First-principles data

Q: What does HSE06 give for the (010) facet of Sn5HgSe6 [C2/m] (6.3 Å thick film) (remark: doubtful: this k-mesh is coarse for a metal)?
A: The work function is 4.33 eV.

Task: estimate the HSE06 result for the (100) surface of MgMnSi [P4/nmm] (3.8 Å film) (remark: doubtful).
Answer: work function 3.98 eV

Q: What does HSE06 give for a slab model of the (001) surface of LaAuIn (≈12-Å-thick layer, indices in the ordered crystal's lattice basis)?
A: The work function is 3.06 eV.

Q: What does rev-vdW-DF2 give for a two-dimensional crystal of Ta5S8 [C2/m] (2 monolayers)?
A: The work function is 5.99 eV.

Task: estimate the r2SCAN result for a slab model of the (100) surface of ordered Hf0.5Ti0.5VO4 (≈10-Å-thick layer with the outermost O substituted by S, indices in the ordered crystal's lattice basis).
Answer: work function 6.47 eV

Task: estimate the SOGGA result for the (100) facet of TmCo2Ge2 [I4/mmm] (3.9 Å thick film).
Answer: work function 4.16 eV

Q: What does HSE12s give for the (10-10) facet of Sc3Pt4In [R-3m] (5.3 Å thick film)?
A: The work function is 3.68 eV.

Task: estimate the r2SCAN+D3(BJ)-ATM result for the (11-20) facet of Y3Sb2Se [P-3m1] (8.5 Å thick film).
Answer: work function 3.50 eV

Task: estimate the r2SCAN result for a two-dimensional crystal of titanium diselenide (TiSe2) [R-3m] (3 monolayers) (remark: doubtful).
Answer: work function 5.45 eV

Task: estimate the HSE06 result for the (100) facet of SrPtAuAl5 [Imm2] (6.2 Å thick film).
Answer: work function 3.99 eV

Task: estimate the PBEsol result for a neutral titanium vacancy in a sheet of TiSnS3Se (36-site supercell) (remark: doubtful).
Answer: work function 5.73 eV

Task: estimate the HSE06 result for the (100) surface of Ca2Pd3Sb2 [C2/m] (14.9 Å film).
Answer: work function 3.60 eV

Task: estimate the HSE06 result for the (010) surface of Sc3Zn4Al2 [C2/m] (4.3 Å film) (remark: doubtful: the cells may differ in a second way, such as a distortion that only some of them made, so their differences needn't come from the stated change).
Answer: work function 4.15 eV

Task: estimate the r2SCAN result for the (010) facet of PtNi2 [C2/m] (3.7 Å thick film).
Answer: work function 5.24 eV

Q: What does PBEsol give for the (100) facet of Ta5Ga3 [I4/mcm] (10.2 Å thick film)?
A: The work function is 4.47 eV.

Q: What does BEEF-vdW give for the (11-20) facet of scandium monosulfide (ScS) [P6_3/mmc] (9.0 Å thick film)?
A: The work function is 3.19 eV.

Task: estimate the r2SCAN result for the (110) facet of TaCu2Al [P4/mmm] (8.1 Å thick film).
Answer: work function 4.41 eV

Task: estimate the r2SCAN+D3(BJ) result for a two-dimensional crystal of Hf2TaSe4Te2 [C2/m] (thickness 1 layer).
Answer: work function 4.81 eV

Q: What does r2SCAN+SOC give for the (001) facet of YPdGa [Pnma] (15.0 Å thick film)?
A: The work function is 3.13 eV.

Q: What does r2SCAN give for the (11-20) facet of RhAl3 [P6_3/mmc] (6.4 Å thick film) (remark: doubtful)?
A: The work function is 4.57 eV.

Q: What does r2SCAN give for the (100) surface of TiWSi4 [C2/m] (13.6 Å film)?
A: The work function is 4.57 eV.

Q: What does r2SCAN+rVV10 give for a two-dimensional crystal of Zr2WTiTe8 [C2/m] (2 monolayers)?
A: The work function is 4.90 eV.

Task: estimate the r2SCAN result for a slab model of the (001) surface of CaNiIn2 (approx. thickness 8 Å, Sn instead of the outermost In).
Answer: work function 4.25 eV

Task: estimate the LDA result for the (101) facet of Hf5PtZn4 [P4/mmm] (9.7 Å thick film).
Answer: work function 4.37 eV